First-principles data

[DFT (r2SCAN)] Nb5Ru (space group P4/mmm, tetragonal): ΔHf = -0.2 eV atom⁻¹
[DFT-PBEsol] Y2PtPd3 (space group R-3m, rhombohedral): ΔHf = -0.9 eV atom⁻¹